According to r2SCAN, the hexagonal intermetallic CaCdSn(11$\bar{2}$1) surface [No. 189] (top layer a half-occupied layer of CdSn, then Ca) has an electron work function of 3.57 eV. At the HSE06 level, F on O's site in rhombohedral BaBiO3 [R-3] (remark: further charges may be stable) shows a (+1/-1) charge transition level above the VBM of 0.64 eV and a (+1/-1) charge transition level below the CBM of 0.12 eV.